Computed values

Within rev-vdW-DF2//r²SCAN+rVV10, the reaction O-H* + Hf(MeCp)2Me(OMe) → O-Hf(MeCp)2(OMe)* + CH4 (first ligand exchange) on alpha-cristobalite SiO2 (101) surface, single silanol coverage 4.9 /nm² (1.63 nm² slab cell) (remark: not checked against measurements) is found to have an adsorption energy before reaction (negative if bound) of -1.04 eV, an energy of the separated products relative to the separated reactants of -2.38 eV, a reaction energy at the most stable site found, from separated reactants to separated products of -2.48 eV, a reaction energy from separated reactants to adsorbed products, before desorption of -2.38 eV and a desorption energy of the gaseous product of 0.00 eV.
Within RPBE//r²SCAN+rVV10, the etch step *Hf + *NH2 + HCl(g) + H2O(g) → *Hf-Cl + H2O(g) + NH3(g) (HCl turning NH2 into NH3, with H2O as the proton's relay) on aminated m-HfO2(001) with 3.8 bridging NH2 and 3.8 bridging OH per nm² (lateral cell area of 1.06 nm²) (remark: not checked against measurements; the surface is metastable, as it has a lower form) is found to have an initial-state coadsorption energy E_coads for both molecules (negative values indicate binding) of -0.11 eV, a ΔE (separated reactants → separated products) of -0.60 eV, a reaction energy from the separated reactants to the separated products, at the best site found of -0.59 eV and a reaction energy from the separated reactants to the adsorbed products, before desorption of -0.92 eV.
Within HSE06 hybrid DFT, Os on Si's site in 4H-SiC (space group P63mc) (on the hexagonal site of Si, net spin 0 μB at charge 0 and 1 μB at charge -1) is found to have a mass-weighted displacement ΔQ between charge states 0 and -1 of 0.50 amu^½ Å and a maximum atomic displacement between charge states 0 and -1 of 0.05 Å.
A C atom (bonded to 2 O and C, and to Si of the surface) of intact adsorbed acetic acid on unpassivated silicon (100) in the p(2×2) tilted-dimer structure (θ = 0.85 nm⁻²) was studied in r²SCAN+rVV10, where its minimum C–O bond length equals 1.39 Å, its longest C–O bond length equals 1.44 Å, its d_C-C equals 1.50 Å, its C–Si bond length to the surface equals 2.03 Å and its height along the surface normal, measured from the adsorbate-free slab's topmost heavy atom equals 1.5 Å.
Within vdW-DF2, Si(OEt)4 adsorbed on bare Pt(111) (molecular adsorbate, areal density 0.94 nm⁻²) (remark: the same calculation in r2SCAN+rVV10 missed its lab check) is found to have a binding energy to the surface (negative if bound) of -1.00 eV.
A Zn atom (bonded to 4 O at 1.96 to 2.08 Å) in amorphous InGaZnO4 of low density (5.24 g/cm³) (defect-free, quenched sample 2) was studied in LAK on r²SCAN geometries (remark: such values missed their lab check; a learned potential made the glass), where its ⁶⁷Zn NQCC (C_Q) equals 26.2 MHz.
The reaction Si-C + H2 → Si-H + H-C of one molecule with one Si-C bond in H-containing amorphous SiOCN (11 at.% H, simulated as Si40O40N18C10H14) (at one 1.93 Å bond picked as typical, with the attacked Si bonded to 1 O, 1 N and 2 C, and the leaving C to 4 Si at angles of 102°, 107° and 113° to the bond, in the product) was studied in r²SCAN+rVV10 (remark: the glass is a bond-switching model), where its Si(attacked)–C(leaving) distance equals 3.21 Å, its distance between the attacked Si and the attacking H of the molecule equals 1.44 Å, its distance between the molecule's attacking and transferred hydrogen atoms equals 3.19 Å and its leaving C–transferred H separation equals 1.11 Å.
the reaction AlH(acac)* → Al(acac)* + H* on Co(0001) (acac: acetylacetonate) was studied in rev-vdW-DF2, where its breaking Al-H bond distance at the TS equals 2.15 Å, its rigid-slab imaginary frequency at the first-order saddle point, given as a positive number equals 430 cm-1 and its net charge on the adsorbate at the saddle point (Bader partitioning) equals 0.81 e.
The reaction HCl(g) → HCl(surface, split or whole) on surface formed by adsorbing HCl on bare AlN(10-10) at an areal density of 4.3 nm⁻² (lateral cell area of 0.93 nm²) was studied in HSE06//r²SCAN+rVV10 (remark: not checked against measurements), where its average ΔE of reaction over the coverage range from zero to the present coverage equals -3.32 eV and its mean energy change of the reaction on going from 3.2 nm⁻² to this coverage equals -3.36 eV.
Within r²SCAN+rVV10//rev-vdW-DF2, the reaction MoCp2Cl2* + AlH2* → MoCp2Cl* + AlH2Cl* on Mo(110) (remark: this method puts whole depositions too far uphill) is found to have a ΔE of reaction with adsorbates at infinite separation of -3.26 eV.
the gas-phase reaction ZrCp2Me2 + H2O → ZrCp2Me(OH) + CH4 was studied in transition-state theory on ωB97M(2)//PBE0-D3(BJ) (remark: not checked against measurements; the barrier from the reactants' complex may be much higher), where its log10 of the pseudo-first-order rate constant in s⁻¹ at 100 Pa of co-reactant and 200 °C equals -1.4, its log10 of the pseudo-first-order rate constant in s⁻¹ at 100 Pa of co-reactant and 300 °C equals -0.9 and its log10 of the pseudo-first-order rate constant in s⁻¹ at 100 Pa of co-reactant and 400 °C equals -0.5.
monoclinic (P21/c) Hf0.5Zr0.5O2 with Gd on 12.5% of the cation sites and Nb on 12.5% of the cation sites (stress-free, one quasi-random Hf12Zr12Gd4Nb4O64 cell) was studied in DFT-LDA (remark: not checked against measurements), where its ε_∞ (mean) equals 5.33.
Within optB88-vdW//rev-vdW-DF2, the reaction HI* + O* → OH* + I* on Al-terminated Al3Ta(110) (remark: not checked against measurements) is found to have a ΔE of reaction with adsorbates at infinite separation of -1.29 eV.
Within rev-vdW-DF2, SiH2Br2* → SiH2Br* + Br* on the Si-terminated NbSi2(10-12) surface (remark: not checked against measurements) is found to have a ΔE of reaction with adsorbates at infinite separation of -0.84 eV.
the reaction (Cp)* → cyclo[CCHCHCHCH]* + H* on Ir(211) was studied in harmonic transition-state theory on optB88-vdW//rev-vdW-DF2 (remark: the same calculation in rev-vdW-DF2 missed its lab check on barriers), where its log10 k_fwd (s⁻¹) at 200 °C equals 1.2, its log10 k_fwd (s⁻¹) at 300 °C equals 3.4, its log10 k_fwd (s⁻¹) at 400 °C equals 4.9 and its 300 °C reverse rate constant per site at unit coverages, log10(k/s⁻¹) equals 4.1.
Within a collision-limit estimate on ωB97M(2)//PBE0-D3(BJ), the gas-phase reaction TeMe(NH2) → TeMe + NH2 (remark: not checked against measurements; spin-orbit coupling is treated only roughly) is found to have an upper-bound log10 k(p→∞) at 200 °C, with k in s⁻¹ of -7.1, an upper-bound log10 k(p→∞) at 300 °C, with k in s⁻¹ of -2.8 and an upper-bound log10 k(p→∞) at 400 °C, with k in s⁻¹ of 0.2.
the gas-phase reaction CH2C(NH2)NH2 → CH2CNH + NH3 was studied in CCSD(T)//PBE0-D3(BJ) (remark: not checked against measurements), where its molar enthalpy of reaction at 298 K equals 94.3 kJ/mol.
The reaction BH3(g) → BH2* + H* (dissociative adsorption) at the two atoms of one dimer (bare Ge and bare Ge) on clean Si0.5Ge0.5(001)-2×1, strained to the lattice of Si (−2.0%) (2.36 nm² cell) was studied in transition-state theory on HSE06-D3(BJ)//r²SCAN+rVV10 (remark: r2SCAN+rVV10 missed its lab check on barriers; one random arrangement of the alloy), where its log10 of the rate constant in s⁻¹ from the adsorbed state at 400 °C equals 12.2.
The initial uptake of tetrakis(dimethylamido)molybdenum after the inhibitor acetic acid (100 Pa; a full layer wherever it stays) on clean TiN(100) vs. a-SiO2 with 4.1 OH/nm² (at 10 Pa precursor) was studied in transition-state theory on r²SCAN+rVV10 (no better than guessing on published processes) (remark: this method missed its lab check on sticking probabilities; first steps on ideal surfaces, not a film's selectivity; one patch of a glass that a learned potential made; the limits are for a further step that takes 1 s or no time; the slab has a lower form; this approach missed its lab check on selectivity; uptake on SiO2 is rough; uptake on TiN(100) may be too low), where its lower bound on log10 of the TiN(100):SiO2 uptake-rate ratio at 150 °C equals -35.6, its lower bound on log10 of the TiN(100):SiO2 uptake-rate ratio at 250 °C equals -29.1, its upper limit of the common logarithm of the ratio of the uptake rate on the (100) surface of TiN to that on SiO2 at 150 °C equals -31.4 and its upper limit of the common logarithm of the ratio of the uptake rate on the (100) surface of TiN to that on SiO2 at 250 °C equals -25.8.
Within optB88-vdW//rev-vdW-DF2, surface-bound MoO2Cl on silicon-terminated tetragonal MoSi2(112) (remark: the same calculation in rev-vdW-DF2 missed its lab check on binding energies; the surface itself rearranges) is found to have a harmonic-oscillator adsorption free energy at 10 Pa, 200 °C of -3.26 eV, a harmonic-oscillator adsorption free energy at 10 Pa, 300 °C of -2.96 eV and a harmonic-oscillator adsorption free energy at 10 Pa, 400 °C of -2.67 eV.
Within r²SCAN+rVV10, the band of the umbrella of CH3 bonded to Si (3 modes per cell) at the reacting site after the step O-H* + SiMe3(NMe2) → O-SiMe3* + HNMe2 on hydroxyl-covered wurtzite-type ZnO(0001) with 5.6 bridged OH groups per nm² (lateral cell size 1.1 nm²) (remark: not checked against measurements; the slab has an unscreened polarization field; the product may have lower forms) is found to have an IR band intensity per simulation cell (electric field along the surface normal) of 20 km/mol.
Within optB88-vdW//PBE0-D3(BJ), the gas-phase reaction Al(N(CH3)2)2Cp → AlH(N(CH3)2)Cp + CH3NCH2 (remark: not checked against measurements) is found to have a molar enthalpy of reaction at 298 K of 129.9 kJ/mol.
Within RPBE//r²SCAN+rVV10, the reaction Al(C2H5)3* → Al vacancy + Al(C2H5)3(g) at a top Al atom (originally bonded to 3 F and 3 O) on α-Al2O3(0001) slab with a fluorinated surface holding 10.2 F per nm² (for a reconstructed variant of the surface, lateral cell area 1.37 nm²) (remark: not checked against measurements; a state may be metastable; the starting site has a lower form; the surface has many rebuilt forms, and lower ones may exist) is found to have an energy required for desorption of the etch product of 1.04 eV.
wurtzite AlN with Y replacing Al at the 180° domain wall on (10-10) (motion of a zigzag IDB* constrained to be planar, biaxial basal strain Δa/a = -2%, one defect (q = 0) in each 92 Å² of wall) was studied in HSE06 on r²SCAN+rVV10 geometries (remark: not checked against measurements), where its ΔE‡ of the domain-wall step through the defect, easier direction equals 4.048 eV, its energy barrier for the domain wall to step through the defect in the harder direction equals 4.095 eV, its ΔE_barrier for the DW to pass the defect, overall, easier direction equals 4.160 eV, its maximum cumulative energy rise as the domain wall passes the defect, harder direction equals 4.204 eV and its clean-wall barrier for an equal wall area equals 3.769 eV.